Computed values

Hf in place of one Mo atom 5.0 Å below the Si-terminated tetragonal MoSi2(112) surface was studied in RPBE on rescaled rev-vdW-DF2 geometries (remark: the same calculation in rev-vdW-DF2 missed its lab check on pure metals), where its substitution energy (Hf taken from solid Hf, Mo returned to solid Mo) equals 1.20 eV.